First-principles data

formula	space group	system	theory	remark	surface energy γ [J m-2]
In2La6Sb(10-10)	P-62m	7.5 Å film	DFT (LDA)	doubtful: it includes the strain energy of another functional's geometry	1.0